DFT results

When SiGe (P-6m2) (+1.5% biaxial strain in the (10-10) plane, other dimensions held) is calculated with GLLB-SC, the electron band mass is 0.34 m_0.
When La₂Ni₄CoSi₃ (P-4m2) is calculated with WC, the magnetic moment is 0.22 μ_B/atom.
When Sc₂SiO (R-3m) is calculated with SCAN+rVV10, the calculated energy band gap is 0.00 eV.
We ran PBEsol+DMFT on MoTlOF₂ (P4/mmm) (P4/mmm-ordered) and found that its largest long-lived d-shell local moment in the paramagnetic state is 1.582 μ_B, its largest equal-time local magnetic moment of any d shell is 2.096 μ_B and its quasiparticle mass enhancement factor m*/mb is 3.408.